Q: What does r2SCAN meta-GGA give for Nb2TiZr2N5(110) surface [No. 107] (t_film = 4.4 Å)?
A: The calculated band gap is 0.00 eV.